Computed values

| formula | system | functional | La-Cl distance (center to ligand) [Å] | La-N distance [Å] | Cl-La-Cl angle [degrees] | smallest Cl-La-N angle [degrees] | largest Cl-La-N angle [degrees] |
|---|---|---|---|---|---|---|---|
| gaseous LaCl2(NiPr2)⁺ | doublet, cation of: dichloro(diisopropylamido)lanthanum | ωB97X-D3(BJ) | 2.542 | 2.496 | 116 | 95 | 105 |